Q: What does DFT-r2SCAN give for NiSbF (Pmn2_1)?
A: The average spin moment ms per Ni site including the moments it induces is 1.18 μ_B.

Task: estimate the r²SCAN+U result for Na2NiC2O6 (R-3).
Answer: formation energy per atom -1.74 eV per atom